{"compound": "rhombohedral AgCoBr2", "space_group": "R3m", "method": "GGA-PBEsol", "N(E) within ~0.2 eV of EF [states/eV per atom]": 0.647, "average vF [10⁵ m/s]": 1.612, "spin polarization around the Fermi energy [%]": -96.75, "maximum local spin moment [Bohr magnetons]": 1.800}
{"compound": "trigonal Mn2Sb2Te5", "space_group": "P-3m1", "system": "spin-paired calculation", "method": "rev-vdW-DF2", "N(E) within ~0.2 eV of EF [states/eV per atom]": 0.950, "E − EFM (FM-initialized reference) [meV per Mn atom]": 1008}
{"compound": "SnSi2CGe2", "space_group": "P3m1", "system": "at 8 GPa", "method": "r2SCAN meta-GGA", "N(E) within ~0.2 eV of EF [states/eV per atom]": 0.336}
{"compound": "tetragonal VCrCN", "space_group": "P4/mmm", "method": "DFT-LDA", "N(E) within ~0.2 eV of EF [states/eV per atom]": 0.891, "average vF [10⁵ m/s]": 2.879, "maximum local spin moment [Bohr magnetons]": 0.000}
{"compound": "hexagonal Ga3Pd2La", "space_group": "P6/mmm", "system": "under biaxial strain of +1.2% in the (10-10) plane", "method": "GGA-PBE", "N(E) within ~0.2 eV of EF [states/eV per atom]": 0.407, "strain energy [meV per atom]": 2.969, "average in-plane normal stress (+ tensile, − compressive) [GPa]": 2.109}
{"compound": "zinc-blende WN", "method": "GGA-PBEsol", "N(E) within ~0.2 eV of EF [states/eV per atom]": 0.897, "average vF [10⁵ m/s]": 4.920, "total energy per atom referenced to the wurtzite (B4) structure [meV per atom]": 293.6}
{"compound": "monoclinic ZrSi3C2Ge2", "space_group": "Pm", "method": "r2SCAN meta-GGA", "N(E) within ~0.2 eV of EF [states/eV per atom]": 0.091}
{"compound": "tetragonal Hf4N3", "space_group": "I4/mmm", "method": "GGA-PBEsol", "N(E) within ~0.2 eV of EF [states/eV per atom]": 0.431}